With HSE, we obtain for CaSiB2O6 (R-3, No. 148) a calculated minimum direct energy gap of 7.96 eV and a calculated E_g^SOC of 7.86 eV.

Calculations on GdHS (P-6m2) with HSE yield a calculated minimum direct energy gap of 3.19 eV.

Calculations on TiZrAgS4 (Imm2, No. 44) with HSE yield a calculated minimum direct energy gap of 0.87 eV.

With HSE, we obtain for SrCs2Br3Cl (Immm, No. 71) a calculated minimum direct energy gap of 5.64 eV and a calculated E_g^SOC of 5.49 eV.